Simulation summary

[r2SCAN] InGaZnO4 in a low-density amorphous state at 5.24 g/cm³, O atom (neighbours Ga at 1.89 Å (which has 3 O), Zn at 1.97 Å (4 O), In at 2.04 Å (5 O); 3.16 Å from the defect) at an O vacancy (charge +1; the missing O was bonded to 2 Ga and 1 Zn; nearest metals Zn at 1.8 Å, Ga at 1.8 Å, Ga at 2.8 Å, Ga at 3.7 Å and In at 3.9 Å) (remark: a learned potential made the glass; this form is never the stable one in HSE06): s contribution to the local spin moment in the PAW sphere = 0.004 electrons, p contribution to the atom's net spin in its projector augmented-wave (PAW) sphere = 0.056 electrons
[r2SCAN+rVV10] methylated amorphous SiO2 (a model of SiOCH), with 2.8 Si-CH3 and 1.4 OH per nm², reaction O-H* + Hf(NO3)4 → O-Hf(NO3)3* + HNO3, 1.45 nm² cell (remark: one patch of a glass that a learned potential made; other bonds change too; the product isn't quite the equation's; the slab may have a lower form): d(Hf–O) of the new bond in the product = 1.91 angstrom